First-principles data

gallium(III) bromide (I222, #23) by r2SCAN+D4 → lattice energy 137.5 kJ mol⁻¹
LiYAsH (P-6m2, #187) by GGA-PBE → average volume per atom 14.6 Å³ per atom
Na2ZrS3 (C2/m, #12) by HSE → calculated band gap 2.71 eV
As2S3 (R3c) by r2SCAN+rVV10 → formation energy per atom -0.15 eV atom⁻¹; vs observed: As2S3 (phase not stated): formation enthalpy = -20 kcal/mol (298 K)
LaAlF6 (Fm-3m, #225) by r²SCAN → net magnetization 0.00 μ_B/atom
Ni2B3S3 (R-3, #148) by GGA-PBE → net magnetization 0.00 μ_B/atom
Co7Zn (Fm-3m, #225) by r²SCAN → average volume per atom 11.2 Å³ per atom
strontium dithionate (P21/c, #14) by HSE → calculated band gap 7.44 eV